Within PBE0-D3(BJ)/SMD//B3LYP-D4 with no outer waters, the octahedral-to-trigonal-bipyramidal conversion of singlet [GaF₃(OH)(H₂O)₂]⁻ into singlet [GaF₃(OH)(H₂O)]⁻ in water (balanced by liquid water) (remark: not checked against measurements) is found to have a change in standard Gibbs free energy at 25 °C of -28.8 kJ/mol.